Simulation summary

Within r2SCAN, GaSb (I-4m2, #119) is found to have a density of states within about 0.2 eV of the Fermi energy of 0.354 states/eV per atom and an avg. Fermi velocity v_F of 12.83 10⁵ m/s.